hydroxylated monoclinic HfO2(-111), with 2.3 terminal OH and 2.3 bridging OH per nm², surface Hf atom (bonded to 6 O, and to N of the adsorbate; 1.8 Å below the adsorbate-free surface's top heavy atom) beside intact adsorbed tBuNH2, coverage 0.76 per nm² by HSE06 ΔSCF on r2SCAN+rVV10 geometries (remark: its lab check passed, but had no case like this; its calibration, in a metal, may not carry over; less sure for a transition metal in a compound) → binding energy E_b of the hafnium 4f7/2 level with respect to the vacuum level of the surface without adsorbates (calibrated to one measured line) 21.45 eV